First-principles data

- Sn2Sc6Si (P31m), yttrium incorporated on the scandium sublattice (12-fold site), site fraction 1/18: HSE06 hybrid DFT electronic density of states near the Fermi level (within about 0.4 eV) 0.821 states/eV per atom
- InAu12Mg3 (P4/mmm), lithium incorporated on the gold sublattice (site 4 of 5), site fraction 1/24: optB88-vdW (remark: doubtful: it includes the strain energy of another functional's geometry) ΔE_sub -0.6 eV
- RuCoP2 (P21/m), neutral phosphorus-on-ruthenium antisite defect, 32-atom supercell: DFT (PBEsol) electronic density of states near the Fermi level (within about 0.4 eV) 0.490 states/eV per atom
- ordered Cd0.5Zn0.5S0.875Te0.125 (Pm): DFT (PBEsol) calculated widest DOS gap near the Fermi level EF 0.387 eV, calculated E_gap (HOMO-LUMO) 0.387 eV
- Zr3TiCo4Ge4 (Cm): HSE06 hybrid DFT heat of formation -0.5 eV per atom
- ordered AlP0.2Sb0.8 (I-4), (100) slab, 19.0 Å thick layer: SevenNet-0 (machine-learned potential) E_surf 0.7 J m-2
- ordered Sc0.3In0.1Ga0.2Al0.4N (C2): HSE06 hybrid DFT calculated band gap 3.8 eV
- CsCl-type NpAs (Pm-3m), (110) slab, 7.3 Å thick layer: r2SCAN meta-GGA E_vac − EF 3.7 eV